Calculated properties

We ran PBEsol on HSE06 geometries on the Hf–Zr complex (Hf_Al–Zr_Al) in aluminum nitride (AlN) (charge 0, spin 1, about Cs symmetry, nucleus: Al with 4 N at 1.86 to 1.90 Å, 3.2 Å from the atom with the most spin, mean of 2 alike) (remark: the ground state is unsure; the isotropic part lacks core polarization) and found that its ²⁷Al isotropic hyperfine coupling constant is 2.95 MHz and its ²⁷Al dipolar hyperfine coupling b (A_∥ = a_iso + 2b) is 0.41 MHz.